Calculated properties

B in place of Al at the 180° domain wall on (21-30) in wurtzite AlN, an IDB* with a kink every 2½ cells, whose step moves those kinks, at +4% biaxial strain across the polar axis, charge 0, one defect per 83 Å² of wall by r2SCAN on r2SCAN+rVV10 geometries (remark: not checked against measurements) => activation energy of the single wall step that crosses the defect, taken in the easier direction 0.698 eV, barrier to the wall stepping through the defect in the less favorable direction 0.730 eV, overall energy barrier for the domain wall to pass the defect, easier direction 0.935 eV, overall activation energy for the domain wall to cross the defect, harder direction 0.935 eV, DW migration barrier, defect-free, same wall area 0.678 eV
Zr in place of Al at the 180° domain wall on (10-10) in wurtzite AlN, the zigzag inversion boundary IDB*, charge +1, one defect per 93 Å² of wall, wall moving held flat by HSE06 on r2SCAN+rVV10 geometries (remark: not checked against measurements; uncorrected for its images' field, which can attract the wall) => activation energy of the single wall step that crosses the defect, taken in the easier direction 2.786 eV, barrier to the wall stepping through the defect in the less favorable direction 2.786 eV, overall energy barrier for the domain wall to pass the defect, easier direction 3.137 eV, overall activation energy for the domain wall to cross the defect, harder direction 3.155 eV